DFT results

PET-MAD-S 1.6 (machine-learned potential) gives WMo3N4 in C2/m an energy of formation of -0.5 eV/atom.